First-principles data

crystal	symmetry	case	functional	remark	result
Sc8C4N	R-3m	interstitial S	r²SCAN	-	binding energy of a single interstitial S atom 3.87 eV; V(host + one S atom) − V(host) 11.2 Å³; total magnetic moment of the cell with one extra S atom relative to the pristine cell 0.02 μ_B
Fe₇Pt₆	R3̄m	Sᵢ	r²SCAN	-	binding energy of a single interstitial S atom -1.80 eV; V(host + one S atom) − V(host) 23.1 Å³; total magnetic moment of the cell with one extra S atom relative to the pristine cell 0.47 μ_B
antifluorite Mg₂Ge	Fm3̄m	Sᵢ	r²SCAN	-	binding energy of a single interstitial S atom -0.13 eV; V(host + one S atom) − V(host) 24.8 Å³; total magnetic moment of the cell with one extra S atom relative to the pristine cell 0.00 μ_B
Li5Sr2Pd5	Pmmm	interstitial S	r²SCAN	with one Pd atom pushed out of its site, with the framework broken	binding energy of a single interstitial S atom 1.89 eV